Simulation summary

[DFT (PBEsol)] NbSr4Sb3O14 in Cm, monoclinic, +2% isotropic strain within the (001) plane: atomic volume = 14 Å^3/atom
[HISS] Hf5Cd4Al in P4/mmm: computed E_gap = 0.0 eV
[SevenNet-l3i5 (machine-learned potential)] CdAlMg6Ca8 in Cmmm, orthorhombic: lowest optical phonon frequency at Γ (imaginary shown as negative) = 18.35 cm⁻¹
[DD-RSH-CAM] MgGeP2 in I-42d, tetragonal, under 4.5 GPa: computed direct gap Eg,dir = 1.940 eV; vs experiment: MgGeP2 (sphalerite, F-43m) at ambient pressure: band gap = 2.0 eV